[RPBE//rev-vdW-DF2] H loss from CH₂* to give CH* and H* on the Si-terminated (101̄2) facet of TaSi₂ already carrying 15.7 Si adatoms per nm², surface cell area 1.53 nm² (remark: the surface itself rearranges; the layer rearranges into a higher form than its reference, and a lower one may exist; an adsorbed state may be short-lived; the layer has a lower arrangement that the search missed; the barrier may be too high, as the path starts above the reactants' lowest state; the layer is metastable; only an estimate, as no saddle converged): reverse activation barrier from the separately adsorbed products = 1.44 eV
[RPBE//rev-vdW-DF2] SiH₂I₂* → SiH₂I* + I* step on IrSi(011) with Si termination, axes b < a < c, and 5.1 F per nm² preadsorbed, surface cell area 1.57 nm² (remark: a bond is so stretched that an adsorbate may be little more than its pieces; an adsorbed state may be short-lived): reverse activation barrier from the separately adsorbed products = 2.37 eV
[r²SCAN+rVV10//rev-vdW-DF2] CH₃OH* → CH₃* + OH* on C₂H₅/Ru(101̄5) (C₂H₅ precoverage = 5.9 nm⁻²), surface cell area 1.35 nm² (remark: the same calculation in rev-vdW-DF2 missed its lab check on clean surfaces' barriers; the layer rearranges into a higher form than its reference, and a lower one may exist; the layer rearranges into a lower form than its reference; the layer has a lower arrangement that the search missed; the search may have missed a lower arrangement of the layer): reverse activation barrier from the separately adsorbed products = 1.96 eV
[rev-vdW-DF2] transfer of one hydrogen atom from Si₂H₆* to the surface, leaving SiH₃SiH₂*, on CoSi(100) (Co/Si-terminated, 3.4 preadsorbed CH₂CHCH₂/nm²), surface cell area 1.17 nm² (remark: this method missed its lab check on clean surfaces' barriers; the layer rearranges into a higher form than its reference, and a lower one may exist): reverse activation barrier from the separately adsorbed products = 0.03 eV, apparent activation energy relative to the gas-phase reactant = -1.59 eV, change in transition-state energy from the clean surface, with both energies relative to the gas = 0.46 eV
[RPBE//rev-vdW-DF2] reaction Si2H6* → 2 SiH3* on Ni-terminated δ-Ni2Si(100) (axes b < a < c) precovered with 5.7 CO per nm², surface cell area 1.05 nm² (remark: the layer rearranges into a higher form than its reference, and a lower one may exist): reverse activation barrier from the separately adsorbed products = 1.36 eV, apparent activation energy relative to the gas-phase reactant = 0.30 eV, change in transition-state energy from the clean surface, with both energies relative to the gas = 1.53 eV
[RPBE//rev-vdW-DF2] elementary step *N₂O → *NO + *N on Ir(111) in the presence of 1.9 adsorbed MeCp per nm², surface cell area 1.61 nm² (remark: the barrier may be too high, as the path starts above the reactants' lowest state): reverse activation barrier from the separately adsorbed products = 1.35 eV, apparent activation energy relative to the gas-phase reactant = 0.57 eV
[rev-vdW-DF2] reaction H₂O* + I* → HI* + OH* on Mo(321) precovered with 6.3 I per nm², surface cell area 1.11 nm² (remark: this method missed its lab check on clean surfaces' barriers; an adsorbed state may be short-lived): reverse activation barrier from the separately adsorbed products = 0.77 eV
[RPBE//rev-vdW-DF2] reaction SiH2I2* → SiHI2* + H* on Si-terminated PtSi(011) (axes b < a < c) precovered with 3.8 CH3 per nm², surface cell area 1.58 nm²: reverse activation barrier from the separately adsorbed products = 1.34 eV